densified a-SiO₂, one Ar atom / r²SCAN+rVV10 (remark: not checked against measurements; the glass is a bond-switching model) / incorporation energy at the lowest-energy site (relative to the isolated gas species, negative if bound, median of 5 supercells): 0.03 eV / median of the minimum-energy-site solution energies of 5 cells (ZPVE included, free gas as reference, negative means bound): 0.05 eV
amorphous carbon-doped silicon oxide (SiCOH) with a methyl/Si molar ratio of one third (represented by Si₃₀C₁₀O₅₅H₃₀), one H2O molecule / rev-vdW-DF2 on r²SCAN+rVV10 geometries (remark: not checked against measurements; the glass is a bond-switching model) / incorporation energy at the lowest-energy site (relative to the isolated gas species, negative if bound, median of 5 supercells): -0.45 eV
non-crystalline Si₄O₅N₂, one CH4 molecule / r²SCAN+rVV10 (remark: not checked against measurements; a learned potential made the glass) / incorporation energy at the lowest-energy site (relative to the isolated gas species, negative if bound, median of 5 supercells): -0.10 eV / median of the minimum-energy-site solution energies of 5 cells (ZPVE included, free gas as reference, negative means bound): -0.01 eV
hydrogenated a-Si containing 10 atomic percent hydrogen (represented by H₁₂Si₁₀₈), one H2 molecule / PBE0-D3(BJ) on r²SCAN+rVV10 geometries (remark: not checked against measurements; a learned potential made the glass) / incorporation energy at the lowest-energy site (relative to the isolated gas species, negative if bound, median of 5 supercells): -0.09 eV
amorphous SiO₂ (OH/Si = 1/6, modeled as Si₃₆O₇₅H₆), one NH3 molecule / r²SCAN+rVV10 (remark: not checked against measurements; the glass is a bond-switching model) / incorporation energy at the lowest-energy site (relative to the isolated gas species, negative if bound, median of 5 supercells): -0.84 eV / median of the minimum-energy-site solution energies of 5 cells (ZPVE included, free gas as reference, negative means bound): -0.75 eV
porous OSG (SiCOH) with CH3/Si = 2/3 (Si₂₇C₁₈O₄₅H₅₄ cell), one Xe atom / rev-vdW-DF2 on r²SCAN+rVV10 geometries (remark: not checked against measurements; the glass is a bond-switching model) / incorporation energy at the lowest-energy site (relative to the isolated gas species, negative if bound, median of 5 supercells): -0.26 eV
amorphous SiN:H network in which H makes up 20% of the atoms (Si₄₄N₆₂H₂₆ cell), one Ar atom / rev-vdW-DF2 on r²SCAN+rVV10 geometries (remark: not checked against measurements; the glass is a bond-switching model) / incorporation energy at the lowest-energy site (relative to the isolated gas species, negative if bound, median of 5 supercells): 0.30 eV